First-principles data

TiZrPSe2 in P2/m, monoclinic by HSE12s (remark: doubtful: it includes the strain energy of another functional's geometry) => alloy formation enthalpy from the R-3m parent compounds Ti2PSe2 and Zr2PSe2 32.17 meV per atom